First-principles data

* the gas-phase addition WOF4 + H2 → WH(OH)F4: CCSD(T)//ωB97X-D3(BJ) (remark: not checked against measurements) ΔH_rxn at 298 K 123.5 kJ mol⁻¹
* gas-phase abstraction from VCl₄ by atomic hydrogen to form VCl₃ and HCl: CCSD(T)//ωB97X-D3(BJ) (remark: the same calculation in ωB97M-V missed its lab check on transition metals' reaction enthalpies) ΔH_rxn at 298 K -123.2 kJ mol⁻¹
* the gas-phase reaction Ru(Me-amd)2(CO)2 → Ru(Me-amd)2(CO) + CO, Me-amd: N,N'-dimethylacetamidinate: rev-vdW-DF2//PBE0-D3(BJ) (remark: the same calculation in ωB97M-V missed its lab check) enthalpy of reaction at 298 K 201.9 kJ mol⁻¹
* the gas-phase addition MoO2Cl2 + Si2H6 → MoO(SiH3O)(SiH3)Cl2: CCSD(T)//ωB97X-D3(BJ) (remark: not checked against measurements) ΔH_rxn at 298 K -49.8 kJ mol⁻¹